Within r²SCAN+rVV10, PdS2 (Pbca) (remark: doubtful: it includes the strain energy of another functional's geometry) is found to have a formation energy of -0.41 eV per atom. When it is measured, the formation enthalpy is -78.211 kJ/mol (298 K).
Within rigid-ion Morse (force field), Zr2BaSrO6 (#123) is found to have a volume of 14.6 Å³ per atom.
W3VCN3 (#156) was studied in PBEsol, where its formation energy equals -0.51 eV per atom.
Within PBE, B1 thulium antimonide is found to have a net magnetic moment of 0.76 μB per atom.
Ag2Na (#227) (at 2.5 GPa) was studied in PW91, where its density of states within about 0.2 eV of the Fermi level equals 0.270 states/eV per atom, its shear modulus (Hill average) equals 30.30 GPa, its Young's modulus (Hill average) equals 79.11 GPa, its elastic constant C11 equals 97.51 GPa, its elastic constant C12 equals 52.95 GPa and its elastic constant C44 equals 37.23 GPa.
Within MACE-MPA-0 (machine-learned potential), AlSc3N4 (#47) (+0.75% biaxial strain in the (100) plane) is found to have an energy relative to the unstrained cell of 1.831 meV/atom and a mean in-plane stress, positive in tension of 3.574 GPa.
HfSi2O6 (#21) (-1.6% biaxial strain in the (100) plane) was studied in PBE, where its mean electron effective mass equals 0.56 electron masses.
Al2InP3 (#36) (-2.25% biaxial strain in the (001) plane, other dimensions held) was studied in HSE06@PBE (remark: doubtful: the k-points may have missed a band edge, or a crossing of bands), where its calculated band gap equals 2.52 eV.
Within PBE, Cd2Ta2O7 (Fd-3m) is found to have a mean electron effective mass of 0.32 electron masses.
Within r²SCAN, SnGe4O5 (#139) (remark: doubtful: it includes the strain energy of another functional's geometry) is found to have a formation energy of -0.87 eV per atom.
Within PBEsol, a sheet of VTe2 (vanadium ditelluride) (on the lattice of MoTe2) (remark: doubtful) is found to have a density of states within about 0.2 eV of the Fermi level of 0.470 states/eV per atom and a spin polarisation near the Fermi level of -14.00 %.
Cr2LiK3O8 (#164) was studied in r²SCAN (remark: doubtful: it includes the strain energy of another functional's geometry), where its formation energy equals -2.12 eV per atom.
Within r²SCAN, Ta3W2C5 (R-3m) (+3% biaxial strain in the (0001) plane, other dimensions held) is found to have a mean distance to the nearest neighbour of 2.245 Å, a shortest distance from Ta to its first shell of neighbours of 2.264 Å and a longest distance from Ta to its first shell of neighbours of 2.276 Å.
AgHF2 (silver bifluoride) (#166) (on the lattice of NaHF2) was studied in GW (G₀W₀@PBE), where its calculated smallest direct gap equals 4.268 eV.
Within MACE-MPA-0 (machine-learned potential), GaFe3O6 (#146) (-0.5% biaxial strain in the (0001) plane) is found to have an energy relative to the unstrained cell of 0.499 meV/atom and a mean in-plane stress, positive in tension of -1.487 GPa.
Within HSE06@PBE, Al4InBN6 (#8) (at 3 GPa) is found to have a calculated smallest direct gap of 3.560 eV.
Pt2Mn3Cr3 (#187) (on the lattice of Mo3Mn3Pt2) was studied in PBE (remark: doubtful), where its density of states within about 0.2 eV of the Fermi level equals 1.103 states/eV per atom.
HfGeO4 (I41/a) (-1.5% uniaxial strain along [100]) was studied in GLLB-SC, where its mean electron effective mass equals 0.49 electron masses.
CuCo2 (#140) was studied in vdW-DF-C09, where its density of states within about 0.2 eV of the Fermi level equals 1.121 states/eV per atom, its spin polarisation near the Fermi level equals -70.50 % and its largest spin moment on one atom equals 1.585 μB.
Within HSE06, Ti2SiGeO8 (#71) (+1% biaxial strain in the (001) plane) is found to have a calculated smallest direct gap of 2.771 eV.
ZrCuKS3 (#63) (+2% biaxial strain in the (100) plane) was studied in PBE, where its longest distance from S to its first shell of neighbours equals 2.668 Å and its strain normal to the (100) plane equals -0.510 %.
Within revTPSS, PdCo4Mn5 (#123) is found to have a calculated band gap of 0.00 eV.
Within PBEsol, PtZrP2I2 (#6) (remark: doubtful: it includes the strain energy of another functional's geometry) is found to have a formation energy of -0.57 eV per atom.
Within PBE, HfZrS4 (P-4m2) is found to have a volume of 20.6 Å³ per atom.